Calculated properties

1. tetragonal Nb4N3 in I4/mmm, dissolved Mg, chemical potentials bounded by the elemental phases or spontaneous vacancy formation, competing compounds not considered: DFT (r2SCAN) (remark: this method missed its lab check) equilibrium activation energy of diffusion by Nb vacancies, from its most stable site (Nb-rich) 5.13 eV, equilibrium activation energy of diffusion by Nb vacancies, from its most stable site (N-rich) 3.50 eV